Simulation summary

DFT-HSE06 run on USi₃(1 1 1) surface in Pm3̄m, d_slab = 11.5 Å finished: work function = 3.68 eV
rMS-RPBEl run on La3GaO in P4/mmm, (110) surface, 10.7 Å film finished: work function = 2.55 eV
DFT-r2SCAN run on NiIr₂(0 0 1) surface in Pnma, d_slab = 3.9 Å finished: work function = 4.59 eV
DFT-PBEsol run on Co4Pt3Pd2Ni in P4/mmm, (110) surface, 3.8 Å film finished: work function = 5.21 eV
AM05 run on AlCo₂Ta₂(1 0 0) surface in P4/mbm, d_slab = 10.2 Å finished: work function = 3.75 eV
DFT-PBEsol run on YTi2Rh2 in I4/mmm, (100) surface, 6.3 Å film finished: work function = 3.93 eV
mBEEF run on LaY4Al2, (11-20) film, about 8 Å thick (on the ordered crystal's own axes), with In for the outermost Al finished: work function = 3.46 eV
DFT-HSE06 run on Ni₆Fe₅Ge, (001) film, film thickness ~10 Å, plane indexed on the ordered lattice, Co replacing the outermost Fe atoms finished: work function = 4.30 eV